formula	symmetry	functional	result
Ga6P2AsSb3	P3m1, no. 156	DFT (PBEsol)	lowest optical phonon frequency at Γ (imaginary shown as negative) 30.52 1/cm
C15 TiCo2	Fd-3m	DFT (PBEsol)	DOS within ~0.2 eV of EF 1.371 states/eV per atom; polycrystalline shear modulus in the Voigt-Reuss-Hill approximation 119.5 GPa; Young's modulus (Voigt–Reuss–Hill average) 305.5 GPa; elastic modulus C11 357.6 GPa; elastic modulus C12 166.3 GPa; elastic modulus C44 138.6 GPa